Within ωB97M-V/SMD//B3LYP-D4, the Si-Si bond rupture of Si(OH)F-Si under attack by water (with help from H3PO4) in aqueous solution, on an edge of a ten-atom cage of silicon with H caps, as on a (100) face (cluster model) (3 extra explicit H2O, [etchant] = 1 M, associative pathway) (remark: this method missed its lab check) is found to have a gas-phase electronic component of the free-energy barrier at 25 °C of 9.1 kJ/mol, a continuum solvation contribution to ΔG‡ at 25 °C of 17.3 kJ/mol, a ZPE correction to the activation free energy at 25 °C of 2.1 kJ/mol, a thermal enthalpy term in the activation free energy at 25 °C of -0.7 kJ/mol and a −TΔ‡S (25 °C) of 56.0 kJ/mol.

Within RPBE//rev-vdW-DF2, an Al/Cu-terminated θ-CuAl2(101) slab with adsorbed CH3CH(CH2)CH3 (A = 1.41 nm²) (remark: not checked against measurements; the surface itself rearranges; at best metastable in rev-vdW-DF2; may be far too high, as forms that rebuild the surface were set aside) is found to have an integral formation energy per adsorbate at 6.4 nm⁻², CH4(g)/H2(g) references of 4.84 eV.

Within r2SCAN meta-GGA, a substitutional hafnium impurity at the gallium site in GaP (lowest formation energy configuration for each q) (remark: not checked against measurements) is found to have a lowest principal elastic dipole moment at charge 0 (positive sign: defect expands the lattice) of 4.1 eV, an intermediate eigenvalue of the elastic dipole tensor in charge state 0 (positive for lattice expansion) of 7.4 eV and a largest principal value of the elastic dipole tensor in charge state 0 (positive for lattice expansion) of 7.4 eV.

An F atom (bonded to C; F-C 1.34 Å; one of 6 alike) of intact adsorbed octafluorocyclobutane on clean (10-10) surface of AlN (coverage = 1.08/nm2) was studied in r²SCAN ΔSCF on r²SCAN+rVV10 geometries (remark: its lab check passed, but had no case like this; less sure, as electrons probably drifted into a level that the hole pulls down), where its F 1s core-level binding energy (CLBE, from the surface's pre-adsorption vacuum level, aligned to one measured peak) equals 694.26 eV.

The reaction Sn* + F* + Hdmae(g) → Sn(dmae)* + HF(g) (dmae = 2-dimethylaminoethoxide) at a top Sn atom (originally bonded to 6 F) on SnF4 (001) (cell area 1.65 nm²) was studied in r²SCAN+rVV10 (remark: not checked against measurements), where its reaction energy of the ligand uptake step equals -1.44 eV.

Within rev-vdW-DF2, CH3 adsorbed on Si-terminated IrSi(011) (b < a < c) precovered with 19.1 Ir nm⁻² (A = 1.57 nm²) (remark: an adsorbed state may be short-lived) is found to have a d_min(C–Ir), adsorbate C to surface Ir of 2.05 angstrom and a carbon–hydrogen bond length in the adsorbate of 1.10 angstrom.

the gas-phase oxidative addition Pt(CH3)2(CO) + N2H4 → Pt(CH3)2(NH2)2(CO) was studied in ωB97X-D3(BJ), where its partial charge on the product's platinum atom (Hirshfeld scheme) equals 0.52 e.

acetic acid adsorbed on Ge(100)-(2×1), with one SH and one H on each dimer, and every SH on the same side of the row (associative (non-dissociative) adsorption at 0.78 nm⁻²) was studied in rev-vdW-DF2//r²SCAN+rVV10 (remark: not checked against measurements), where its E_ads (negative for stable adsorption) equals -0.56 eV.